First-principles data

compound, symmetry, case, method, result
Lu2Ge2O7, P43212, -, r²SCAN+D3(BJ)-ATM, calculated E_g^dir 4.439 eV
trigonal InO3Sn, P-31m, -2.4% biaxial strain in the (0001) plane, HSE12, calculated E_g^dir 3.129 eV; median of the optical transition energies 8.506 eV
trigonal Al4As3Ga4P5, P3m1, -, HSE06 hybrid DFT, calculated E_g^dir 1.841 eV
orthorhombic C3H3BrO2, Cmc2_1, -, r²SCAN+D3(BJ), calculated E_g^dir 3.223 eV
triclinic C10H4N2S2, P-1, at 4 GPa, rVV10, calculated E_g^dir 1.723 eV
monoclinic Cd4HgSTe4, Cm, -, DFT (PBEsol), calculated E_g^dir 0.232 eV
monoclinic Bi2O2Se3Sr2, C2/m, at 2 GPa, r2SCAN meta-GGA, calculated E_g^dir 1.519 eV
rhombohedral Sc2SeTe2, R3m, -1.2% biaxial strain in the (0001) plane, HSE06 hybrid DFT, calculated E_g^dir 1.798 eV
orthorhombic Ag2CaGeS2Se2, Fmm2, -, GW (G0W0@r²SCAN), calculated E_g^dir 2.259 eV
triclinic C28H26Sn2, P-1, -, TASK, calculated E_g^dir 1.194 eV
rhombohedral AlLa3O6, R-3, at 9 GPa, B3LYP, calculated E_g^dir 5.965 eV
orthorhombic O3PbZr, Amm2, +4.5% shear strain between [100] and [010], mBJ, calculated E_g^dir 3.907 eV
orthorhombic Cd3Mg2S3Se2, Imm2, +0.5% uniaxial strain along [001], r²SCAN+rVV10, calculated E_g^dir 1.804 eV
Ga8P7Sb, I-42m, +0.8% biaxial strain in the (001) plane, HSE06 hybrid DFT, calculated E_g^dir 1.900 eV
Li4SrCS, P-6m2, -, r2SCAN meta-GGA, calculated E_g^dir 1.343 eV
trigonal CoH6NaRb2, P-3m1, -, HSE06 hybrid DFT, calculated E_g^dir 4.203 eV
tetragonal H4PdSr2, I4/mmm, on the lattice of Ca2PdH4, evGW0@r²SCAN, calculated E_g^dir 1.681 eV
triclinic C22H24Se4, P-1, on the lattice of C22H24S4, r²SCAN+rVV10, calculated E_g^dir 1.467 eV
tetragonal AgBaHfNaS4, P-42c, -, HSE06 hybrid DFT, calculated E_g^dir 2.684 eV; median of the optical transition energies 6.905 eV
orthorhombic MgTe2Zn, Pmn2_1, +2% uniaxial strain along [100], DD-RSH-CAM, calculated E_g^dir 2.788 eV
monoclinic Ga4S3Te, Pm, +2.25% shear strain between [100] and [010], HSE06+D3, calculated E_g^dir 2.009 eV; hole effective mass (harmonic mean over directions) 0.486 m_0; strain energy 1.402 meV per atom; shear stress τ 0.811 GPa
monoclinic Al4N3P, Cm, -, vdW-DF2, calculated E_g^dir 0.907 eV
kesterite Cu2S4SnZn, -, +1.6% biaxial strain in the (110) plane, MS2, calculated E_g^dir 0.371 eV
BaWO4, I41/amd, -, DFT (PBEsol), calculated E_g^dir 4.483 eV